Simulation summary

compound	space group	case	theory	remark	result
Pb2CdSeTe2	Imm2	(010) surface, 12.4 Å film	MS-PBEl	-	ionisation energy 4.3 eV
Ta2Pd9Au	P4/mmm	neutral Pd vacancy (site 1 of 4), 24-atom cell	r2SCAN	-	mean density of states in a window of roughly ±0.4 eV centred on EF 0.270 states/eV per atom
TaBi6O12	R-3	neutral He interstitial, 38-atom cell	r2SCAN	doubtful: the cells may differ in a second way, such as a distortion that only some of them made, so their differences needn't come from the stated change	mean density of states in a window of roughly ±0.4 eV centred on EF 0.025 states/eV per atom
VHfTaC3	I4mm, No. 107	(110) surface, 4.4 Å film	PBEsol+DMFT	-	largest persistent d-electron local moment in the paramagnet 0.213 μ_B; max. instantaneous d moment 1.776 μ_B; quasiparticle mass renormalization 1.144
Ti2Ir2SiGe	P-6m2, No. 187	-	r2SCAN+SOC	-	mean density of states in a window of roughly ±0.4 eV centred on EF 0.623 states/eV per atom
ScNiAlN	P4/nmm	(100) surface, 5.0 Å film	PET-OMat-S (machine-learned potential)	-	surface energy 1.5 J/m^2
Cd2Zn5S6Te	R3m	neutral Cd vacancy (site 2 of 2), 42-atom cell, from the pure elements	HSE06	doubtful: it includes the strain energy of another functional's geometry	energy of formation 4.1 eV
NbWTe4	P-3m1	neutral Nb vacancy, 48-atom cell, from the pure elements	mBEEF	doubtful: it includes the strain energy of another functional's geometry	energy of formation 2.6 eV
NiS2	Pnnm, No. 58	-	PBEsol	-	mean density of states in a window of roughly ±0.2 eV centred on EF 0.746 states/eV per atom
MgZr3	Fmmm, No. 69	-	OFR2	-	average volume per atom 22 A^3/atom
Co2PtCu2	Immm	(110) surface, 4.2 Å film	EAM (force field)	-	surface energy 2.1 J/m^2
MgZn2Hg2S3Se2	C2, No. 5	-	N12	doubtful: it includes the strain energy of another functional's geometry	mixing energy relative to MgZn4S3Se2 and MgHg4S3Se2 in the I-4m2 structure 4.067 meV/atom